First-principles data

an isolated pair of neutral Xe and Lu atoms, lowest electronic state found by scalar-relativistic r2SCAN => energy of the next electron configuration found above the lowest (1.5 Å apart) 0.16 eV, energy of the next electron configuration found above the lowest (1.6 Å apart) 0.35 eV, energy of the next electron configuration found above the lowest (1.8 Å apart) 0.26 eV, energy of the next electron configuration found above the lowest (2 Å apart) 0.08 eV, energy of the next electron configuration found above the lowest (2.2 Å apart) 0.02 eV, energy of the next electron configuration found above the lowest (2.4 Å apart) 0.09 eV